Q: What does DFT (r2SCAN) give for ordered Ta0.5Nb0.5Ir3 (space group P4/mmm)?
A: The shear modulus G is 225 GPa and the Young's modulus E is 556 GPa.

Q: What does DFT (r2SCAN) give for LiCr4AlC2 (space group Pmma)?
A: The shear modulus G is 93 GPa and the Young's modulus E is 218 GPa.

Task: estimate the DFT (r2SCAN) result for Mn2Co4GeAs (space group P4/mmm).
Answer: shear modulus G 97 GPa and Young's modulus E 252 GPa

Task: estimate the DFT (r2SCAN) result for Ca3FeO5 (space group P63/mmc).
Answer: shear modulus G 68 GPa and Young's modulus E 173 GPa

Q: What does DFT (r2SCAN) give for NaSc5Ti2VN9 (space group P3m1)?
A: The shear modulus G is 128 GPa and the Young's modulus E is 315 GPa.

Q: What does DFT (r2SCAN) give for LiCuP2N4 (space group I-4)?
A: The shear modulus G is 113 GPa and the Young's modulus E is 282 GPa.

Q: What does DFT (r2SCAN) give for CuMnFeO3 (space group P21/m)?
A: The shear modulus G is 35 GPa and the Young's modulus E is 97 GPa.

Q: What does DFT-PBEsol give for Re3Al (space group Pm-3n)?
A: The shear modulus G is 122 GPa and the Young's modulus E is 324 GPa.

Task: estimate the DFT (r2SCAN) result for KCo3Ru4O12 (space group P-1).
Answer: shear modulus G 52 GPa and Young's modulus E 137 GPa

Task: estimate the DFT (r2SCAN) result for MgTi2VN4 (space group P2/c).
Answer: shear modulus G 178 GPa and Young's modulus E 428 GPa

Task: estimate the DFT (r2SCAN) result for MnIr2B (space group P-6m2).
Answer: shear modulus G 139 GPa and Young's modulus E 350 GPa

Q: What does DFT (r2SCAN) give for Co7Ge2 (space group Im-3m)?
A: The shear modulus G is 79 GPa and the Young's modulus E is 208 GPa.